Q: What does SCAN give for Zr2CO (P4mm) (on the lattice of Zr2CN)?
A: The density of states within about 0.4 eV of the Fermi level is 0.303 states/eV per atom.

Q: What does PET-OMat-S (machine-learned potential) give for Al3 Rh1 Sn2 Ti3 (P-62m)?
A: The volume is 18.0 Å³/atom.